## AcBS3 (No. 33)
r2SCAN with spin–orbit coupling results
r2SCAN gap with the coupling: 3.12 eV

## pyrite-type RuS2
r²SCAN results
field gradient Vzz (Ru): -4.58 ×10²¹ V/m²
field gradient's asymmetry (Ru): 0.00
quadrupole coupling size (Ru): 51.0 MHz
highest NQR line (Ru): 15.3 MHz
field gradient Vzz (S): 15.6 ×10²¹ V/m²
field gradient's asymmetry (S): 0.00

## PdAuBi (No. 63)
HSE results
calculated band gap with spin-orbit coupling: 0.00 eV

## stibivanite-2M (VSb2O5)
r2SCAN+U results
distance to the next valence band of its spin: 0.00 eV

## ScCu5In7 (No. 44)
r²SCAN results
permittivity at 633 nm (ε1): -12
permittivity at 633 nm (ε2): 42

## C26H30Co2N16O6 (P-1)
r2SCAN+rVV10 shifted to the HSE06 gap results
refractive index at long wavelengths: 1.82
electronic permittivity: 3.30
refractive index at 589 nm: 2.07
birefringence at long wavelengths: 0.236
birefringence at 589 nm: 0.573
onset of direct absorption at 1 per μm: 2.11 eV

## K3TlBr4 (No. 139)
r2SCAN with spin–orbit coupling results
valence spin splitting: 0.00 meV
valence spin splitting coefficient α: 0.00 eV Å
conduction spin splitting: 0.00 meV
conduction spin splitting coefficient α: 0.00 eV Å

## K7Cu3O8 (No. 2)
r2SCAN shifted to the HSE06 gap results
refractive index at 589 nm (at 44° from a): 1.66
refractive index at 589 nm (at 28° from b): 2.02
refractive index at 589 nm (at 46° from a): 2.42